Calculated properties

| formula | case | functional | remark | transition-state energy relative to that on the clean surface, both referenced to the gas phase [eV] |
|---|---|---|---|---|
| reaction Ni(tmeda)Cl2* + H* → Ni(tmeda)Cl* + HCl* on Ni/Si-terminated NiSi(111) precovered with 2.6 H per nm² | 1.54 nm² cell, tmeda: tetramethylethylenediamine | rev-vdW-DF2 | this method missed its lab check on clean surfaces' barriers; it binds differently on the clean surface; the clean surface's cell may differ in width; the clean surface's value is doubtful | 1.01 |
| the reaction Rh(C2H4)2(acac)* → Rh(CH3C(O)CHC(CH2)O)(C2H4)2* + H* on Rh(111) precovered with 5.7 NH per nm² | 1.57 nm² cell, acac: acetylacetonate | rev-vdW-DF2 | this method missed its lab check on clean surfaces' barriers; the barrier may be far too high, as the path may not begin at the reactant's lowest pose; it binds differently on the clean surface | 2.03 |
| reaction IrCp(CO)2* → Ir(CO)2* + (Cp)* on Ir(111) precovered with 7.4 O per nm² | 1.61 nm² of surface per periodic cell | rev-vdW-DF2 | this method missed its lab check on clean surfaces' barriers; the barrier may be far too high, as the path may not begin at the reactant's lowest pose; DFT didn't follow the whole path; it binds differently on the clean surface | 1.98 |
| the reaction CH3CH2I* → CH3CHI* + H* on Ru(0001) precovered with 1.3 hfac per nm² | 1.59 nm² cell, hfac: hexafluoroacetylacetonate | optB88-vdW//rev-vdW-DF2 | the same calculation in rev-vdW-DF2 missed its lab check on clean surfaces' barriers; only an estimate, as no saddle converged; the clean surface's cell may differ in width; the clean surface's value is doubtful; further bonds break past the saddle | 0.10 |
| decomposition of SiH₃CH₃* to CH₃* + SiH₃* on Si-terminated TaSi₂(101̄2) with an overlayer of 11.8 Si atoms nm⁻² | 1.53 nm² of surface per periodic cell | rev-vdW-DF2 | this method missed its lab check on clean surfaces' barriers; the clean surface's value is doubtful | 0.78 |
| SiH₂I₂(ads) → SiH₂I(ads) + I(ads) on Mo₃Si(110) (Si termination, O precoverage 17.0 nm⁻²) | 1.35 nm² of surface per periodic cell | r2SCAN+rVV10//rev-vdW-DF2 | the same calculation in rev-vdW-DF2 missed its lab check on clean surfaces' barriers; the layer has a lower arrangement that the search missed; the surface itself rearranges; counts from the reactant's rearranged layer; the top may be too high, as its layer is in a higher form than the reactant's; the search may have missed a lower arrangement of the layer; may include a further rebuilding of the surface; only an estimate, as no saddle converged; it binds differently on the clean surface | 1.46 |
| bond-breaking step MoOF₄* → MoF₄* + oxygen adatom on molybdenum (110) with a preadsorbed CH₃ density of 7.1 nm⁻² | 1.12 nm² of surface per periodic cell | RPBE//rev-vdW-DF2 | the layer rearranges into a higher form than its reference, and a lower one may exist | 2.88 |
| surface reaction SiHCl₃* → SiHCl₂* + Cl* on silicon-terminated CoSi₂(111) precovered with 0.7 iPr-dad/nm² | 1.49 nm² cell, iPr-dad: 1,4-diisopropyl-1,4-diazabutadiene | r2SCAN+rVV10//rev-vdW-DF2 | the same calculation in rev-vdW-DF2 missed its lab check on clean surfaces' barriers; the clean surface's cell may differ in width | -0.30 |
| the reaction Si2H6* + Br* → SiH3SiH2* + HBr* on Si-terminated NbSi2(10-12) precovered with 6.5 Br per nm² | 1.53 nm² cell | RPBE//rev-vdW-DF2 | the barrier may be too high, as the path starts above the reactants' lowest state; the surface itself rearranges; the layer rearranges into a higher form than its reference, and a lower one may exist; it binds differently on the clean surface; the clean surface's value is doubtful | 2.63 |
| SiH₂I₂* → SiHI₂* + H* step on Si-terminated t-WSi₂(112) at a CO precoverage of 9.6 nm⁻² | 1.24 nm² of surface per periodic cell | rev-vdW-DF2 | this method missed its lab check on clean surfaces' barriers; the layer has a lower arrangement that the search missed; the surface itself rearranges; counts from the reactant's rearranged layer; the search may have missed a lower arrangement of the layer; may include a further rebuilding of the surface; the layer is metastable; only an estimate, as no saddle converged; it binds differently on the clean surface; the top lies below the separated reactants or products | 1.25 |
| the reaction TiF4* + Al* → TiF3* + AlF* on Al-terminated γ-TiAl(110) precovered with 17.5 Al per nm² | 1.37 nm² cell | r2SCAN+rVV10//rev-vdW-DF2 | the same calculation in rev-vdW-DF2 missed its lab check on clean surfaces' barriers; the clean surface's value is doubtful; the barrier may be too low, as DFT didn't follow the whole path; the slab's lower magnetic state isn't used | 1.21 |